formula & symmetry & method & remark & energy of formation [eV/atom] \\
\hline
tetragonal SnFe2BaO6 & P4/mmm & PBEsol & - & -1.6 \\
monoclinic AlInNSb & P21/m & HSE06 & doubtful: it includes the strain energy of another functional's geometry & -0.3 \\
orthorhombic NiZrSb & Cmcm & SCAN+rVV10 & - & -0.5 \\
monoclinic Al3Ag5 & C2/m & HSE06 & - & -0.1 \\